Formula	Symmetry	Theory	Remark	Result
HfTi2Ga	P4/mmm	r2SCAN	-	electric field gradient Vzz at Hf -7.79 ×10²¹ V/m²; Hf-site field-gradient asymmetry parameter 0.00; Hf quadrupolar coupling constant CQ (absolute value) 635 MHz; maximum hafnium nuclear quadrupole resonance (NQR) frequency 136 MHz; electric field gradient Vzz at Ti -3.81 ×10²¹ V/m²; Ti-site field-gradient asymmetry parameter 0.27
Sc₃AlO	Cmcm, No. 63	r2SCAN	metallic, and in good metals electrons carry most of the heat	electronic part of the thermal conductivity at 300 K derived from the electrical resistivity via the W–F law 19 W m⁻¹ K⁻¹; K/G 1.38; vl 7.67 km/s; transverse elastic wave velocity vt 4.66 km/s; average sound speed v_avg 5.14 km/s; characteristic Debye temperature Θ 594 K; minimum lattice thermal conductivity 1.4 W m⁻¹ K⁻¹
La2NiCuZn4	Amm2	r2SCAN	-	Im ε_inter at ħω = 3 eV 13; Im ε_inter at ħω = 5 eV 6.2
XeNO3F	P21/c	r2SCAN+rVV10	-	N–O nearest-neighbor distance 1.21 angstrom; Xe–F nearest-neighbor distance 2.02 angstrom
SrCu2F8	I422	r2SCAN	-	average Bader volume per Sr atom 16.5 Å^3; average Bader volume per Cu atom 9.1 Å^3; average Bader volume per F atom 15.0 Å^3
K2Co2PdSe4	Fmmm	r2SCAN	-	me*[100] 0.50 m₀; electron effective mass along c 0.96 m₀; electron mass parallel to the b-axis 2.0 m₀
Ra2AmSnO6	Fm-3m	r2SCAN	-	formation energy -2.71 eV/atom
ordered Ba₀.₇₅Sr₀.₂₅Po	Cmmm, No. 65	r2SCAN+rVV10	-	electron band mass 0.38 m₀